According to r2SCAN+rVV10//rev-vdW-DF2, adsorbed CHCOH on the Al/Cu-terminated (001) facet of the η2 phase of CuAl (lattice parameters a > c > b) (remark: the same calculation in rev-vdW-DF2 missed its lab check on binding energies) has a harmonic Gibbs free energy of adsorption at 10 Pa and 200 °C of -1.31 eV, a harmonic Gibbs free energy of adsorption at 10 Pa and 300 °C of -1.04 eV and a harmonic Gibbs free energy of adsorption at 10 Pa and 400 °C of -0.77 eV.

At the RPBE//rev-vdW-DF2 level, CH₂CCH₂(ads) on NiAl(100) with Al termination (remark: the same calculation in rev-vdW-DF2 missed its lab check on binding energies) shows a harmonic Gibbs free energy of adsorption at 10 Pa and 200 °C of -0.70 eV, a harmonic Gibbs free energy of adsorption at 10 Pa and 300 °C of -0.43 eV and a harmonic Gibbs free energy of adsorption at 10 Pa and 400 °C of -0.17 eV.

At the r2SCAN+rVV10//rev-vdW-DF2 level, HCHO adsorbed on RuAl(110) exposing both Al and Ru atoms (remark: the same calculation in rev-vdW-DF2 missed its lab check on binding energies; the slab's lower magnetic state isn't used) shows a harmonic Gibbs free energy of adsorption at 10 Pa and 200 °C of -0.73 eV, a harmonic Gibbs free energy of adsorption at 10 Pa and 300 °C of -0.46 eV and a harmonic Gibbs free energy of adsorption at 10 Pa and 400 °C of -0.20 eV.

At the RPBE//rev-vdW-DF2 level, Al(CH₃)₂Br adsorbed on Al-terminated D023-ZrAl₃(110) (remark: the same calculation in rev-vdW-DF2 missed its lab check on binding energies; some starts fell apart, so it may be short-lived) shows a harmonic Gibbs free energy of adsorption at 10 Pa and 200 °C of 0.74 eV, a harmonic Gibbs free energy of adsorption at 10 Pa and 300 °C of 1.01 eV and a harmonic Gibbs free energy of adsorption at 10 Pa and 400 °C of 1.29 eV.